According to LAK ΔSCF on r²SCAN geometries, a Ga atom (neighbours O at 1.81, 1.85 and 1.87 Å; H at 1.60 Å; nearest metal Zn at 2.84 Å; 1.6 Å from the defect) at an O vacancy holding one H (charge -1; as H on metal; the missing O was bonded to 2 In and 1 Ga; nearest metals Ga at 1.8 Å, In at 2.2 Å, Zn at 2.7 Å, Ga at 3.0 Å and In at 3.2 Å) in low-density a-InGaZnO₄ model with ρ = 4.75 g·cm⁻³ (remark: not checked against measurements; a learned potential made the glass; it may ionize in a larger cell; metals trap two of the electrons, and in HSE06 such forms are almost never as stable as charge +1; without the cell's charged background, about 0.2 eV higher per unit of positive charge) has a Ga 2p core-level shift (CLS) from the mean Ga binding energy in the pristine film of 0.03 eV. According to optB88-vdW//rev-vdW-DF2, the reaction MoCp(CO)2(NO)(g) + 5 O2(g) → Mo(s) + 6 CO2(g) + CO(g) + 5/2 H2(g) + 1/2 N2(g) (remark: this method missed its lab check, putting depositions too far uphill) has a reaction energy (electronic) of -20.63 eV, a ΔG_rxn (200 °C, each gas at 1 bar) of -23.24 eV, a ΔG_rxn (300 °C, each gas at 1 bar) of -23.70 eV and a ΔG_rxn (400 °C, each gas at 1 bar) of -24.17 eV. According to scalar-relativistic r²SCAN, an isolated pair of neutral O and Kr atoms (lowest electronic state found, spin-unrestricted) has a total spin squared ⟨S²⟩ at an interatomic distance of 1 Å of 0.00, a total spin squared ⟨S²⟩ at an interatomic distance of 1.1 Å of 0.00, a total spin squared ⟨S²⟩ at an interatomic distance of 1.2 Å of 0.00, a total spin squared ⟨S²⟩ at an interatomic distance of 1.3 Å of 0.00, a total spin squared ⟨S²⟩ at an interatomic distance of 1.4 Å of 0.00 and a total spin squared ⟨S²⟩ at an interatomic distance of 1.5 Å of 0.00. At the PBE0-D3(BJ) level, the gas-phase reaction Zr(tBu)(NMe2)3 → Zr(NMe2)3 + tBu (remark: not checked against measurements) shows a bond strength as the dissociation enthalpy at T = 298 K of 242.1 kJ mol⁻¹ and an entropy of reaction at 298 K and 1 bar of 203 J/(mol K).